DFT results

SnGe3Si (Cm), neutral Si vacancy (site 2 of 2), 30-atom cell
functional: DFT-HSE06
electronic density of states near the Fermi level (within about 0.4 eV): 0.174 states/eV per atom

tetragonal Al$_{4}$Ca$_{3}$Pd$_{4}$ (No. 121), neutral vacancy on the Ca sublattice, 33-atom host supercell
functional: DFT-HSE06
electronic density of states near the Fermi level (within about 0.4 eV): 0.411 states/eV per atom